ε-Ti2N (space group P42/mnm), V substituting for Ti, 12.5% V by DFT (PBEsol) -> electronic density of states near the Fermi level (within about 0.4 eV) 0.517 states/eV per atom
Fe2NiGa (space group P4/mmm, No. 123), neutral gallium-on-iron antisite, 32 atoms per supercell by DFT (PBEsol) -> electronic density of states near the Fermi level (within about 0.4 eV) 0.747 states/eV per atom, spin polarization near E_F -43.82 %, total spin moment m_s of the cell 35 μ_B, largest local magnetic moment (spin contribution) 2.365 μ_B
PtNi5Se8 (space group I-4m2, No. 119), neutral missing nickel atom (6-fold site), 28 atoms per supercell by DFT-LDA -> electronic density of states near the Fermi level (within about 0.4 eV) 0.648 states/eV per atom
Sb6S4Te5 (space group C2/m, No. 12), 2D sheet, 1 layer thick by r2SCAN meta-GGA (remark: doubtful: it includes the strain energy of another functional's geometry) -> formation energy -0.1 eV per atom
ordered Cd0.25Zn0.75S (space group R3m, No. 160), (11-20) slab, 9.6 Å thick by DFT-LDA -> E_vac − E_VBM 6.1 eV
Ce2O2S (space group P-3m1, No. 164) by MS0 -> magnetic moment per atom 0.4 μB/atom
K2PtI4 (space group P4/mmm, No. 123) by B3LYP (remark: doubtful: the k-points may have missed a band edge, or a crossing of bands) -> calculated E_gap 2.5 eV
Cr3Fe3GeAs2 (space group P-62m, No. 189), (10-10) slab, 10.2 Å thick by r2SCAN meta-GGA (remark: doubtful) -> γ_surf 1.3 J m-2
MgHfBi, (100) slab, t_film ≈ 11 Å, surface ∥ parent {110}_tet, Hg replacing the outermost Mg by HSE06 hybrid DFT -> electronic density of states near the Fermi level (within about 0.2 eV) 0.290 states/eV per atom
ZrTaSn2S8 (space group P2/m, No. 10), neutral zirconium-on-tin antisite (site 1 of 2), 24 atoms per supercell by r²SCAN+D3(BJ) -> electronic density of states near the Fermi level (within about 0.4 eV) 0.274 states/eV per atom
Ge2Bi2STe4 (space group R3m, No. 160), neutral missing tellurium atom (next to 3 Ge), 36 atoms per supercell by r²SCAN+rVV10 -> calculated largest energy gap near the Fermi level 0.441 eV, calculated energy gap between occupied and unoccupied states 0.000 eV
Pt2Te3 (space group R-3m, No. 166), nickel substitutional on platinum (next to 6 Te), substituted fraction x = 1/16 by DFT-LDA (remark: doubtful: it includes the strain energy of another functional's geometry) -> substitutional energy 0.6 eV
Mn4Co5Cu3Al4 (space group P-43m, No. 215) by MACE-MPA-0 (machine-learned potential) -> modulus of rigidity (Hill average) 68.04 GPa, Young's modulus (Voigt–Reuss–Hill average) 178.0 GPa, maximum zone-centre phonon frequency ω_max of the modelled cell 317.3 cm-1, formation energy referenced to the Fm-3m phases of MnCo2Al and MnCu2Al 29.52 meV per atom, Hill-averaged Poisson ratio 0.308, aggregate compressional wave velocity V_P 5.947 km s⁻¹
Nb3Au2 (space group I4/mmm), Pt substituting for Au, 1 in 10 by r²SCAN+SOC -> electronic density of states near the Fermi level (within about 0.4 eV) 0.658 states/eV per atom
layered perovskite Sr2TiO4, cadmium substitutional on strontium, substituted fraction x = 1/10 by HSE06 hybrid DFT -> substitutional energy 4.6 eV
BeZn3S4 (space group I-42m, No. 121), (100) slab, 10.5 Å thick by HSE06 hybrid DFT -> calculated E_gap 2.3 eV